Calculated properties

CaIrO3-type NaNiF3, neutral vacant fluorine site (VF) (site 1 of 2), 30-atom cell, from the pure elements; HSE (remark: not the ground state; doubtful: it includes the strain energy of another functional's geometry); E_form 5.34 eV
Ca3Pd2 in P4/mbm, No. 127, neutral vacant calcium site (VCa) (6-fold site), 30-atom cell, Ca-rich; r2SCAN+SOC (remark: doubtful: it includes the strain energy of another functional's geometry); E_form 2.56 eV